First-principles data

r2SCAN run on Sb on Si's site near the interface of SiO2 on the polar faces of 4H-SiC, 1.3 Å into the 4H-SiC from interface 2, the C face, (000-1), of 4H-SiC against SiO2, at a site bonded to 4 C (remark: one site in one model; shallow levels aren't counted; includes a wider rearrangement of the stack) finished: stable charge state at the VBM of 4H-SiC = 1 e, equilibrium charge state at EF = EC in 4H-SiC = -1 e